[PW91] Fe₂PtNi [P3m1], with the lattice vectors of Ru₂PtNi: density of states within about 0.2 eV of the Fermi energy = 1.143 states/eV per atom, mean carrier speed at the Fermi energy = 2.647 10⁵ m/s, near-E_F spin polarization = -66.87 %, highest spin moment of any atom = 2.840 Bohr magnetons
[LDA] HfZr₂TiO₈ [Cmmm]: calculated minimum direct band gap = 2.451 eV
[PBE] Mg₁₆Fe₁₂Hg [Cm]: net magnetization = 0.43 Bohr magnetons per atom
[PET-OMat-S (machine-learned potential)] Ca₂NiMoO₆ [Fm3̄m]: Voigt–Reuss–Hill shear modulus = 65.13 GPa, E_VRH = 169.4 GPa, elastic constant C11 = 242.5 GPa, elastic constant C12 = 91.03 GPa, elastic constant C44 = 58.88 GPa, ν_VRH = 0.300
[PBEsol] elpasolite Cs₂AgSbCl₆: average high-frequency dielectric constant = 4.465, zero-frequency electronic refractive index (directional average) = 2.113, Δn (n_e − n_o) = 0.000
[GW (G0W0@PBE)] GaAs, -3% uniaxial deformation along [001], cell otherwise fixed: calculated minimum direct band gap = 1.008 eV [expt.: unstrained GaAs (sphalerite, F-43m): band gap = 1.43 eV (at Γ)]
[LDA] Ta₂W₃N₅ [Cm]: density of states within about 0.2 eV of the Fermi energy = 0.426 states/eV per atom
[LDA] AgCu₃Ni₂Sn₂ [Amm2], +3% (010) biaxial strain, out-of-plane dimension fixed: density of states within about 0.2 eV of the Fermi energy = 0.495 states/eV per atom
[PBE] Pb5Hf4ZrO15 [Cmm2], +2% biaxial strain in the (001) plane, other dimensions held: average in-plane stress (tensile positive) = 5.392 GPa
[PET-OMAD-S (machine-learned potential)] Cs₆OBr₄ [R3̄c], under biaxial strain of -0.75% in the (101̄0) plane: strain energy = 0.363 meV/atom, average in-plane stress (tensile positive) = -0.183 GPa
[PBE] ordered Zr₀.₅Ti₀.₅N [C2/m]: ΔH_f = -1.70 eV atom⁻¹
[PBE] Mn₂NbMoO₈ [Pm]: ΔH_f = -2.01 eV atom⁻¹
[r2SCAN] Hf₂ZrTiO₈ [C222], under biaxial strain of +1.5% in the (001) plane: min. optical phonon freq. at Γ (imag. as negative) = 103.5 cm-1
[PBE] LaIr3GeSi [P6/mmm], -3% biaxial strain in the (0001) plane (remark: doubtful): density of states within about 0.4 eV of the Fermi energy = 0.319 states/eV per atom
[LDA] Ti₄Ni₄GeSi₃ [Pm]: density of states within about 0.4 eV of the Fermi energy = 0.504 states/eV per atom
[PET-OMat-S (machine-learned potential)] Mo₅B₆ [Cmmm]: volume per atom = 9.9 Å³/atom